DFT results

PBE gives HfMoCN [P-3m1] (2 + 2 superlattice) a c33 of 524.0 GPa, a c44 of 145.5 GPa, a Poisson's ratio (Voigt–Reuss–Hill average) of 0.276, a longitudinal acoustic velocity (polycrystalline average) of 6.455 km/s, a transverse wave speed cT in a polycrystalline solid of 3.590 km/s and a Debye temperature derived from elastic moduli of 527.3 K. LAK gives ZrTaCN [P4/mmm] a DOS near EF (about ±0.4 eV) of 0.307 states/eV per atom. r²SCAN+D3(BJ) gives NbMoSe₂S₂ [Cm] (1 + 1 superlattice) an enthalpy of formation of -1.01 eV/atom. LDA gives PdPtAu₂ [P-6m2] (3 + 3 superlattice) a volumetric mass density of 18.50 g/cm^3, an avg. NN distance rNN of 2.773 Å, a unit-cell parameter a of 2.773 Å, a c-axis lattice parameter of 28.12 Å, a Pt–neighbour distance averaged over the 12 closest atoms of 2.818 Å and a Pd–neighbour distance averaged over the 12 closest atoms of 2.793 Å. PBEsol gives Pd₂SiGe [Pmc2₁] (1 + 1 superlattice) a volume per atom of 15.2 Å³/atom. PBEsol gives antiperovskite ZnCCo₃ a DOS near EF (about ±0.4 eV) of 0.888 states/eV per atom, a spin polarization near the Fermi level of -31.67 % and a largest single-site spin moment (m_max) of 0.348 μ_B. PBE gives Al₂VSbO₈ [P3m1] (1 + 1 superlattice) a volumetric mass density of 2.155 g/cm^3, an avg. NN distance rNN of 1.737 Å, a unit-cell parameter a of 5.786 Å, a c-axis lattice parameter of 9.424 Å, a V–neighbour distance averaged over the 4 closest atoms of 1.722 Å and a Sb–neighbour distance averaged over the 4 closest atoms of 1.853 Å. MACE-MPA-0 (machine-learned potential) predicts that HfSnGeSiO₈ [P2] (2 + 2 superlattice) has an enthalpy of formation of -2.48 eV/atom.